DFT results

- ordered CsCl0.5Br0.5 in P4/mmm: MACE-MPA-0 (machine-learned potential) volume 39.7 Å³/atom
- SnSi7C8 in Pm: DFT-PBE lowest optical phonon at the zone centre (negative if imaginary) 120.8 cm⁻¹, mean electronic relative permittivity 7.510, long-wavelength refractive index (mean over directions) 2.740
- GeSi5N8 in Pm, +1% biaxial strain in the (010) plane: PET-OMat-S (machine-learned potential) energy relative to the unstrained cell 3.458 meV/atom, mean in-plane stress, positive in tension 4.947 GPa
- ordered Zr0.5Ti0.5N in P4/mmm, uniaxial strain ∥ [001]: +3%: DFT-PBE (remark: without LO-TO splitting) highest zone-center phonon frequency 559 cm-1